{"compound": "a-In-Ga-O (cation ratio In:Ga = 1:5)", "system": "108 O atoms, defect-free, quenched sample 6", "method": "HSE06 on r2SCAN geometries", "remark": "such values missed their lab check; a learned potential made the glass", "¹⁷O C_Q magnitude averaged over all sites [MHz]": 5.42, "site-averaged magnitude of the ¹⁷O NMR quadrupolar coupling C_Q (6 sites with 2 metal atoms in the first coordination shell) [MHz]": 5.31, "site-averaged magnitude of the ¹⁷O NMR quadrupolar coupling C_Q (94 sites with 3 metal atoms in the first coordination shell) [MHz]": 5.59, "site-averaged magnitude of the ¹⁷O NMR quadrupolar coupling C_Q (8 sites with 4 metal atoms in the first coordination shell) [MHz]": 3.47}
{"compound": "a-Ga-Zn-O (cation ratio Ga:Zn = 5:1)", "system": "102 O atoms, defect-free, quenched sample 4", "method": "DFT (r2SCAN)", "remark": "such values missed their lab check; a learned potential made the glass", "¹⁷O C_Q magnitude averaged over all sites [MHz]": 4.76, "site-averaged magnitude of the ¹⁷O NMR quadrupolar coupling C_Q (86 sites with 3 metal atoms in the first coordination shell) [MHz]": 5.09, "site-averaged magnitude of the ¹⁷O NMR quadrupolar coupling C_Q (15 sites with 4 metal atoms in the first coordination shell) [MHz]": 2.93}